DFT results

Mg$_6$CoMnO$_8$ [P4/mmm]
functional: r2SCAN+U
elastic stiffness C11: 294 GPa
elastic stiffness C12: 107 GPa
elastic stiffness C13: 105 GPa
elastic stiffness C33: 296 GPa
elastic stiffness C44: 132 GPa
elastic stiffness C66: 131 GPa

Ni$_4$Zn$_5$Ga [C2/m]
functional: DFT (r2SCAN)
elastic stiffness C46: 4.2 GPa

Al8Cu4Dy [I4/mmm]
functional: DFT (r2SCAN)
elastic stiffness C11: 210 GPa
elastic stiffness C12: 72.4 GPa
elastic stiffness C13: 62.5 GPa
elastic stiffness C33: 217 GPa
elastic stiffness C44: 69.0 GPa
elastic stiffness C66: 83.1 GPa

Fe$_3$Co [Cmmm]
functional: DFT (r2SCAN)
elastic stiffness C44: 132 GPa
elastic stiffness C55: 131 GPa
elastic stiffness C66: 125 GPa

Y$_6$AuSe$_2$S$_3$ [C2/m]
functional: DFT (r2SCAN)
elastic stiffness C11: 138 GPa
elastic stiffness C12: 41.1 GPa
elastic stiffness C13: 61.4 GPa
elastic stiffness C22: 139 GPa
elastic stiffness C23: 62.6 GPa
elastic stiffness C33: 125 GPa

Ba$_2$SrZn$_2$P$_4$ [C2/m]
functional: r2SCAN+rVV10
elastic stiffness C11: 106 GPa
elastic stiffness C12: 35.8 GPa
elastic stiffness C13: 26.1 GPa
elastic stiffness C22: 98.4 GPa
elastic stiffness C23: 40.1 GPa
elastic stiffness C33: 96.2 GPa

AuIn$_8$Sn$_2$ [C2/m]
functional: DFT (r2SCAN)
elastic stiffness C11: 57.3 GPa
elastic stiffness C12: 38.7 GPa
elastic stiffness C13: 33.6 GPa
elastic stiffness C22: 69.0 GPa
elastic stiffness C23: 37.2 GPa
elastic stiffness C33: 50.6 GPa

MoCrSi$_4$ [C2/m]
functional: DFT (r2SCAN)
elastic stiffness C46: 8.7 GPa

Ta3Ru4Al [P4/mmm]
functional: DFT (r2SCAN)
elastic stiffness C11: 436 GPa
elastic stiffness C12: 150 GPa
elastic stiffness C13: 184 GPa
elastic stiffness C33: 364 GPa
elastic stiffness C44: 102 GPa
elastic stiffness C66: 109 GPa

HfSe$_3$ [Cmcm]
functional: r2SCAN+rVV10
remark: elastically unstable
elastic stiffness C44: 17.1 GPa
elastic stiffness C55: 27.7 GPa
elastic stiffness C66: -10.3 GPa

MnPt2 [Cmcm]
functional: DFT (r2SCAN)
elastic stiffness C44: 110 GPa
elastic stiffness C55: 106 GPa
elastic stiffness C66: 100 GPa

Ag$_3$Ga$_4$ [P$\bar{1}$]
functional: DFT (r2SCAN)
elastic stiffness C45: -0.3 GPa
elastic stiffness C46: -0.1 GPa
elastic stiffness C56: 8.1 GPa

Lu$_5$GaS$_9$ [P$\bar{1}$]
functional: DFT (r2SCAN)
elastic stiffness C24: -3.9 GPa
elastic stiffness C25: 1.4 GPa
elastic stiffness C26: 1.9 GPa
elastic stiffness C34: 5.8 GPa
elastic stiffness C35: 1.9 GPa
elastic stiffness C36: -1.2 GPa

K2Cd2TeO6 [C2/m]
functional: DFT (r2SCAN)
elastic stiffness C44: 20.7 GPa
elastic stiffness C55: 20.4 GPa
elastic stiffness C66: 44.0 GPa
elastic stiffness C15: -3.2 GPa
elastic stiffness C25: 3.0 GPa
elastic stiffness C35: -5.4 GPa

MnP$_3$O$_9$ [Cc]
functional: r2SCAN+U
elastic stiffness C46: 9.6 GPa

Ba$_5$P$_5$I$_3$ [C2/m]
functional: r2SCAN+rVV10
elastic stiffness C46: -0.4 GPa

CrMnAl24 [C2/m]
functional: DFT (r2SCAN)
elastic stiffness C11: 174 GPa
elastic stiffness C12: 40.3 GPa
elastic stiffness C13: 30.1 GPa
elastic stiffness C22: 164 GPa
elastic stiffness C23: 40.7 GPa
elastic stiffness C33: 174 GPa

C$_{12}$H$_{24}$Cl$_2$CuN$_4$O$_{18}$Sr$_2$ [P$\bar{1}$]
functional: r2SCAN+rVV10
elastic stiffness C11: 41.1 GPa
elastic stiffness C12: 17.3 GPa
elastic stiffness C13: 24.6 GPa
elastic stiffness C22: 24.9 GPa
elastic stiffness C23: 12.7 GPa
elastic stiffness C33: 42.6 GPa

La$_6$RuIr$_2$Pd [R3]
functional: DFT (r2SCAN)
elastic stiffness C11: 72.1 GPa
elastic stiffness C12: 41.0 GPa
elastic stiffness C13: 40.3 GPa
elastic stiffness C33: 74.7 GPa
elastic stiffness C44: 21.6 GPa
elastic stiffness C14: -0.9 GPa

GaCr$_3$N$_2$ [Cmcm]
functional: DFT (r2SCAN)
elastic stiffness C44: 147 GPa
elastic stiffness C55: 132 GPa
elastic stiffness C66: 123 GPa

1T-SiTe$_2$
functional: r2SCAN+rVV10
elastic stiffness C11: 83.6 GPa
elastic stiffness C12: 58.5 GPa
elastic stiffness C13: 11.3 GPa
elastic stiffness C33: 29.8 GPa
elastic stiffness C44: 7.9 GPa
elastic stiffness C14: -2.7 GPa

ZnInAlTe$_4$ [I$\bar{4}$]
functional: r2SCAN+rVV10
elastic stiffness C11: 52.0 GPa
elastic stiffness C12: 30.3 GPa
elastic stiffness C13: 24.7 GPa
elastic stiffness C33: 50.2 GPa
elastic stiffness C44: 25.1 GPa
elastic stiffness C66: 31.1 GPa

Sr$_2$ZnBiSb [Cmc2$_1$]
functional: r2SCAN+rVV10
elastic stiffness C44: 16.4 GPa
elastic stiffness C55: 29.1 GPa
elastic stiffness C66: 34.2 GPa

HfWCr [Imma]
functional: DFT (r2SCAN)
elastic stiffness C11: 268 GPa
elastic stiffness C12: 117 GPa
elastic stiffness C13: 102 GPa
elastic stiffness C22: 354 GPa
elastic stiffness C23: 136 GPa
elastic stiffness C33: 246 GPa